Computed values

Formula	Space group	Case	Theory	Remark	Result	experiment
Ag2HgSeI2	Cmc2_1, No. 36	-	GW (G0W0 from HSE06)	-	computed E_g 2.73 eV	-
Heusler HfPd2Sn (110) surface	-	6.9 Å slab	r2SCAN	-	average nearest-neighbor distance 2.773 Å; height difference between the highest and lowest nuclei in the film 4.873 Å; minimum interatomic distance 2.713 Å	-
HfTa2Ge2	P4/mbm, No. 127	-	vdW-DF3-opt1	-	density of states within about 0.2 eV of the Fermi energy 0.263 states/eV per atom	-
La5Pt2Sn	Fmmm	-	r²SCAN+SOC	-	density of states within about 0.4 eV of the Fermi energy 0.925 states/eV per atom	-
Zr3Nb3C2N4	P4mm, No. 99	-	HSE06	-	density of states within about 0.4 eV of the Fermi energy 0.293 states/eV per atom	-
Fr2RbNbTe4	I-42m, No. 121	neutral rubidium on the francium site (RbFr), 32-atom simulation cell	r²SCAN+SOC	-	computed maximum bandgap in the neighbourhood of the Fermi energy 1.387 eV; computed E_LUMO − E_HOMO 1.387 eV	-
Pb3SnS3Se (11-20) surface	R3m, No. 160	8.4 Å slab	HISS+SOC	-	computed E_g 1.52 eV	-
La3Ga3Al	P-1	neutral Al vacancy, 28-atom cell	PBEsol	-	density of states within about 0.4 eV of the Fermi energy 0.734 states/eV per atom	-
Ti2Mn3PdCd2	Fmmm, No. 69	-	PBEsol	doubtful	density of states within about 0.4 eV of the Fermi energy 0.730 states/eV per atom; near-E_F spin polarization -66.62 %; largest atomic spin magnetic moment 2.442 μB	-
Ta2O5	Pmmn, No. 59	tantalum-site tin (SnTa), x_Sn = 12.5%	HSE06	doubtful: the moment doesn't fit the electron count, so bands are partly filled on this k-mesh	computed maximum bandgap in the neighbourhood of the Fermi energy 3.111 eV; computed E_LUMO − E_HOMO 0.000 eV; net μ_spin per cell 0.777 μB; largest atomic spin magnetic moment 0.133 μB	Ta2O5 (phase not stated): band gap 4.0 eV (n-type)
TiCuAl2	R-3m, No. 166	copper-site nickel (NiCu) (next to 6 Cu and 6 Ti), substituted fraction x = 1/8	HSE06	-	substitution energy E_sub -0.49 eV	-
Ba2Cu2HfS5 (010) surface	C2/m, No. 12	3.9 Å slab	PBEsol	-	computed E_g (direct) 1.923 eV	-
Sc2Se3	P-31c, No. 163	neutral oxygen interstitial (O(i)), 40-site supercell, μ_Se at the Se-rich limit	r2SCAN	-	defect formation energy -1.41 eV	-
Nb2Fe3Co	P63/mmc	Al substituting for Fe, 1 in 18	SevenNet-0 (machine-learned potential)	-	substitution energy E_sub -0.67 eV	-
Mg2ScBiO6	R3, No. 146	scandium-site hafnium (HfSc), substituted fraction x = 1/7	r²SCAN+D3(BJ)-ATM	-	computed maximum bandgap in the neighbourhood of the Fermi energy 2.394 eV; computed E_LUMO − E_HOMO 0.000 eV	-
HfZrIr6	P4/mmm	Ti substituting for Zr, 1 in 4	HSE06	doubtful: it includes the strain energy of another functional's geometry	substitution energy E_sub 0.29 eV	-
YTlSSe	P6_3mc, No. 186	-	PBEsol	-	c13 30.22 GPa; c33 83.51 GPa; c44 25.18 GPa; VRH Poisson's ratio 0.271; longitudinal wave velocity of the polycrystalline aggregate 3.554 km s⁻¹; polycrystalline shear wave velocity 1.993 km s⁻¹	-
RbMnI3	P6_3/mmc, No. 194	manganese-site copper (CuMn), substituted fraction x = 1/6	r2SCAN	-	substitution energy E_sub 2.42 eV	-
Ta2RuNiSi2 (11-20) surface	R3m, No. 160	8.1 Å slab	r²SCAN+rVV10	-	electron affinity χ 4.42 eV	-
c-Hf3N4	-	hafnium-site silver (AgHf), substituted fraction x = 1/24	HSE06	doubtful: it includes the strain energy of another functional's geometry	substitution energy E_sub 10.44 eV	-
NiC2N2S2	C2/m	neutral N vacancy, 42-atom cell	rVV10	-	net μ_spin per cell 9 μB; largest atomic spin magnetic moment 1.332 μB	-
orthorhombic CaTiO3	Pnma	Sc substituting for Ca, 1 in 8	DD-RSH-CAM	-	computed E_LUMO − E_HOMO 0.000 eV	-
Sn2Mo2S7Te	Cm, No. 8	molybdenum-site tungsten (WMo), substituted fraction x = 1/6	PBEsol	-	density of states within about 0.4 eV of the Fermi energy 0.398 states/eV per atom	-
NbMoAs2	Pc, No. 7	-	r2SCAN	-	Debye temperature Θ_D from the average sound velocity 451.8 K	-